First-principles data

Crystal, System, Method, Remark, Result
3C-SiC (F-43m) with P on 6.25% of the Si sites (3.0×10²¹ cm⁻³), "periodic array of neutral dopants, at the undoped r2SCAN lattice, no spin-orbit coupling", r²SCAN, not checked against measurements, "EF − EC (rigid-band approximation, undoped host at the same electron concentration) 0.960 eV; Fermi-level DOS of the undoped crystal in the rigid-band approximation (RBA) at the same electron density n 5.6e+21 per eV per cm³"
SnO2 (P42/mnm) with Ta on 6.25% of the Sn sites (1.7×10²¹ cm⁻³), "periodic array of neutral dopants, at the undoped r2SCAN lattice, no spin-orbit coupling", r²SCAN, not checked against measurements, Fermi energy measured from the bottom of the conduction band in the dopant-free host with as many added electrons and a uniform neutralizing background 1.587 eV
4H-SiC (P63mc) with Sb on 1.56% of the Si sites (7.6×10²⁰ cm⁻³), "periodic array of neutral dopants, site beside 4 C (hexagonal), at the undoped r2SCAN lattice, site symmetry 3m, no spin-orbit coupling", r²SCAN, "not checked against measurements; another form is close in energy, and other methods may prefer it", Fermi energy measured from the bottom of the conduction band in the dopant-free host with as many added electrons and a uniform neutralizing background 0.290 eV
"Ga-site-doped InGaZnO4 (R3m, Ta/(Ta + Ga) = 6.25 at.%, N_Ta = 7.7×10²⁰ cm⁻³)", "crystal with Ga and Zn in separate layers, periodic array of neutral dopants, at the undoped r2SCAN lattice, no spin-orbit coupling", LAK on r2SCAN geometries, not checked against measurements, EF − E_CBM 1.351 eV
P-4m2 phase of Si3Ge with antimony substituted for 2.08% of its germanium atoms (2.5×10²⁰ dopants per cm³), "ordered alloy, periodic array of neutral dopants, at the undoped r2SCAN lattice, no spin-orbit coupling", TASK on r2SCAN geometries, not checked against measurements; the sampled k-points may miss some valleys, EF − E_CBM 0.302 eV
F-43m SiGe containing 3.7×10²⁰ cm⁻³ of Sb_Ge defects (1.56% of Ge sites), "ordered alloy, periodic array of neutral dopants, at the undoped r2SCAN lattice, no spin-orbit coupling", HSE06 on r2SCAN geometries, not checked against measurements, "EF − EC (rigid-band approximation, undoped host at the same electron concentration) 0.155 eV; Fermi-level DOS of the undoped crystal in the rigid-band approximation (RBA) at the same electron density n 3.6e+21 per eV per cm³"
"4H-SiC:Sb (P63mc, [Sb] = 1.0×10²¹ cm⁻³, 2.08% of C sites)", "periodic array of neutral dopants, site beside 4 Si (hexagonal), at the undoped r2SCAN lattice, site symmetry 3m, no spin-orbit coupling", TASK on r2SCAN geometries, "not checked against measurements; another form is close in energy, and other methods may prefer it", Fermi energy measured from the bottom of the conduction band in the dopant-free host with as many added electrons and a uniform neutralizing background 0.382 eV
3C-SiC (F-43m) with Bi on 6.25% of the Si sites (3.0×10²¹ cm⁻³), "periodic array of neutral dopants, at the undoped r2SCAN lattice, no spin-orbit coupling", TASK on r2SCAN geometries, not checked against measurements, Fermi energy measured from the bottom of the conduction band in the dopant-free host with as many added electrons and a uniform neutralizing background 1.040 eV